crystal; system; theory; remark; result
gas-phase reaction V(NH2)4 → V(NH2)3 + NH2; -; a collision-limit estimate on PBE0-D3(BJ); not checked against measurements; "log10(k∞,max/s⁻¹) at 200 °C -14.8; log10(k∞,max/s⁻¹) at 300 °C -8.9; log10(k∞,max/s⁻¹) at 400 °C -4.7"
amorphous-like RuO2 layer on Ru(0001) with 3.8 surface OH per nm² (modelling Ru's native oxide); "tetrakis(dimethylamido)hafnium adsorbed on a full inhibitor layer of (dimethylamino)trimethylsilane (bound by SiMe3(NMe2) + H* → SiC3H9* + C2H7N; 2.5 per nm²), at a gas pressure of 10 Pa, in a 1.57 nm² simulation cell"; transition-state theory on optB88-vdW//r²SCAN+rVV10; "not checked against measurements; its electronic state is in doubt; one patch of a glass that a learned potential made; with estimated vibrations"; log10 of the equilibrium site occupancy (fraction of sites) by the intact molecule at 250 °C, neglecting reactions -7.2